{"compound": "monoclinic KCeI4", "space_group": "#12", "method": "r2SCAN+rVV10", "layer exfoliation energy [meV Å⁻²]": 9.0, "exfoliation energy [meV atom⁻¹]": 61, "ionization potential (IP) of the isolated layer [eV]": 5.71}
{"compound": "monoclinic NaUI4", "space_group": "#12", "method": "r2SCAN+rVV10", "layer exfoliation energy [meV Å⁻²]": 10.1, "exfoliation energy [meV atom⁻¹]": 59, "exfoliation energy from a more stable stacking [meV Å⁻²]": 10.7, "ionization potential (IP) of the isolated layer [eV]": 4.89}